Calculated properties

SnGe2Se2Te [Cmc21], (110) facet, 5.7 Å thick film; hybrid DFT (HSE06); mean distance to the nearest neighbour: 2.603 Å; distance between the film's outermost nuclei: 4.026 Å; shortest distance between two atoms: 2.496 Å